Within r2SCAN, VCu [P4/nmm, No. 129] is found to have a mean interband contribution to Im ε between 800 and 2500 nm of 35.0, an average C_abs/V of a small sphere in water (λ = 700–1350 nm) of 3.26 μm² per μm³ and an average C_abs/V of a small sphere in water (λ = 400–700 nm) of 11.1 μm² per μm³. Within an index that was given by hand, Ba₅Bi₂O₂ [P4/mmm, No. 123] (gap: HSE06, wavelength: 633, pitch: 285, height: 316) (remark: with an index that was given by hand) is found to have an efficiency of one zone of a flat lens at a wavelength of 633 nm of 15.9 %, an optical constant n of the film at a wavelength of 633 nm of 3.00 and an extinction coefficient k of the film at 633 nm of 0.50. Within HSE06, Sr2La2O5 [Cmce] is found to have an average volume per atom of 16 Å^3/atom. Ti₄ON(201) [P2/m, No. 10] was studied in r2SCAN, where its electron work function equals 3.9 eV. Within r²SCAN+rVV10, CsYCdSe₃ [Cmcm, No. 63] is found to have an E_f of -1.6 eV atom⁻¹. Within r²SCAN+rVV10, HfMo₂O₈ [C2/m, No. 12] is found to have a lattice contribution to the thermal conductivity at 300 K, maximized over direction (Boltzmann equation, r2SCAN functional) of 3.07 W/(m K). Within r²SCAN+rVV10, half-Heusler TiNiSn [F-43m] is found to have a net magnetic moment μ of 0.0 Bohr magnetons per atom. MgBeSn₂As₄ [I4̄, No. 82] was studied in r²SCAN, on the structure from B3LYP, of the electrons alone, at long wavelengths, where its index of refraction computed with r²SCAN equals 3.390 and its r2SCAN birefringence equals 0.004.